## Mg6SO3Se2 (P1), +2% biaxial strain in the (100) plane
GGA-PBEsol results
static dielectric constant: 9